Calculated properties

At the HSE06 on r2SCAN+rVV10 geometries level, perovskite-type SrTiO₃ in which barium replaces 3 of the strontium atoms in 8 formula units (single quasirandom atomic arrangement, relaxed to σij = 0) (remark: not checked against measurements) shows a total energy minus the combined energy of 0.625 SrTiO₃ and 0.375 BaTiO₃, each in the perovskite structure of 17.2 meV per formula unit.